{"formula": "Au self-diffusion in bulk fcc Au", "xc": "DFT-PBEsol", "remark": "the same calculation in r2SCAN missed its lab check", "migration barrier of the Au vacancy [eV]": 0.67, "migration barrier of the Au self-interstitial [eV]": 0.03}